First-principles data

MgHgSe₂ (R3̄m) was studied in vdW-DF-cx, where its formation enthalpy equals -0.76 eV per atom.
PbHgZn₂Te₄ (Cm) was studied in PBEsol, where its harmonic average of the effective mass of holes over crystal directions equals 0.246 mₑ.